[optB88-vdW//rev-vdW-DF2] surface reaction C5H5* → cyclo[CCHCHCHCH]* + H* on TaSi₂(101̄2) (Si termination) (remark: the same calculation in rev-vdW-DF2 missed its lab check): barrier height from the adsorbed reactant to the transition state = 0.98 eV
[rev-vdW-DF2] reaction Ni(CH2CHCH2)(Cp)* → Ni(cyclo[CCHCHCHCH])(CH2CHCH2)* + H* on Al/Ni-terminated NiAl(110) (remark: this method missed its lab check): barrier height from the adsorbed reactant to the transition state = 0.79 eV, E_TS − E(gas-phase reactant) = 0.19 eV
[r2SCAN+rVV10//rev-vdW-DF2] reaction Mo((CH3)3CNH)(NH)* → Mo((CH3)3CNH)N* + H* on Mo/N-terminated β-Mo2N(001) (remark: the same calculation in rev-vdW-DF2 missed its lab check): barrier height from the adsorbed reactant to the transition state = 1.27 eV
[optB88-vdW//rev-vdW-DF2] MoO₂Cl₂* dissociation to MoOCl₂* + O* on Cl/Mo(110) with 5.3 Cl atoms/nm², slab area 1.12 × 10⁻¹⁴ cm² per cell (remark: the same calculation in rev-vdW-DF2 missed its lab check on clean surfaces' barriers; the layer rearranges into a higher form than its reference, and a lower one may exist; an adsorbed state may be short-lived; it may split as it lands): barrier height from the adsorbed reactant to the transition state = 0.25 eV
[optB88-vdW//rev-vdW-DF2] elementary step Co(cyclo[CCHCHCHCH])(CO)₂(ads) → Co(CO)₂(ads) + cyclo[CCHCHCHCH](ads) on the Co(0001) surface (remark: the same calculation in rev-vdW-DF2 missed its lab check): barrier height from the adsorbed reactant to the transition state = 0.85 eV
[r2SCAN+rVV10//rev-vdW-DF2] the reaction CH2NH* → CHNH* + H* on Hf/N-terminated HfN(100) (remark: the same calculation in rev-vdW-DF2 missed its lab check; the program warned about an electronic state): barrier height from the adsorbed reactant to the transition state = 0.75 eV, E_TS − E(gas-phase reactant) = -1.70 eV
[RPBE//rev-vdW-DF2] *CH₂OH → *CHOH + *H on the Al/Sc-terminated Al₃Sc(111) facet: barrier height from the adsorbed reactant to the transition state = 1.28 eV
[r2SCAN+rVV10//rev-vdW-DF2] the reaction CHCHO* → C2H2* + O* on Cu(111) (remark: the same calculation in rev-vdW-DF2 missed its lab check): barrier height from the adsorbed reactant to the transition state = 1.64 eV
[rev-vdW-DF2] reaction Ru(cymene)(chd)* → Ru(cyclo[CH2CHCHCHCHCH])(cymene)* + H* on Ru(0001) precovered with 10.1 H per nm², 1.59 nm² cell, chd: 1,3-cyclohexadiene, cymene: p-cymene (remark: this method missed its lab check on clean surfaces' barriers; the search may have missed a lower arrangement of the layer): barrier height from the adsorbed reactant to the transition state = 0.65 eV, transition-state destabilization relative to the clean surface, both energies referenced to the gas (positive = less stable) = 0.28 eV
[r2SCAN+rVV10//rev-vdW-DF2] the reaction NH3* → NH2* + H* on Ir(111) (remark: the same calculation in rev-vdW-DF2 missed its lab check): barrier height from the adsorbed reactant to the transition state = 1.41 eV, E_TS − E(gas-phase reactant) = -0.07 eV
[rev-vdW-DF2] reaction SiI3CH3* → SiI2CH3* + I* on Si-terminated ZrSi2(021) (axes c < a < b) (remark: this method missed its lab check): barrier height from the adsorbed reactant to the transition state = 0.10 eV, E_TS − E(gas-phase reactant) = -0.71 eV
[optB88-vdW//rev-vdW-DF2] Nb(CH₃O)* ⟶ Nb* + CH₃O* dissociation on the Si-terminated (101̄2) facet of NbSi₂ (remark: the same calculation in rev-vdW-DF2 missed its lab check; the surface itself rearranges; a much lower path may exist; an earlier saddle may be higher): barrier height from the adsorbed reactant to the transition state = 1.19 eV